First-principles data

| Formula | Space group | Case | Method | Remark | Result |
|---|---|---|---|---|---|
| Ti2ZrBa3O9 | Pmm2 | -2% uniaxial deformation along [001] | PBEsol | - | strain energy 3.174 meV atom⁻¹; uniaxial stress (tension positive) -3.670 GPa |
| MoRuPt4Si6 | Pm | +2.25% shear strain between [010] and [001] | PET-OMat-S (machine-learned potential) | - | strain energy 2.554 meV atom⁻¹; σ_shear 2.466 GPa |
| Ni7Si4 | P-6m2 | under biaxial strain of -0.5% in the (0001) plane | MACE-MPA-0 (machine-learned potential) | - | strain energy 0.820 meV atom⁻¹; mean in-plane stress (negative in compression) -2.274 GPa |
| L11 CuPt | R-3m | -2% uniaxial deformation along [0001] | PET-OMat-S (machine-learned potential) | - | strain energy 4.182 meV atom⁻¹; uniaxial stress (tension positive) -4.816 GPa |
| ordered Hf0.25Zr0.75N | C2/m | -1% uniaxial deformation along [100] | PET-MAD-S 1.6 (machine-learned potential) | - | strain energy 0.969 meV atom⁻¹; uniaxial stress (tension positive) -2.576 GPa |
| Li2MnFeO4 | P2 | -0.5% biaxial strain in the (001) plane | PET-OMat-S (machine-learned potential) | - | strain energy 0.294 meV atom⁻¹; mean in-plane stress (negative in compression) -0.997 GPa |
| MoTiS4 | P-6m2 | under biaxial strain of -3% in the (0001) plane | GFN1-xTB (tight binding) | doubtful: it relaxed to a cell whose proportions differ from the given one's by over 8% | strain energy 19.11 meV atom⁻¹; mean in-plane stress (negative in compression) -6.215 GPa |
| LiNa2SbO4 | P-6m2 | under biaxial strain of -1% in the (0001) plane | PBE | - | strain energy 1.517 meV atom⁻¹; mean in-plane stress (negative in compression) -1.774 GPa |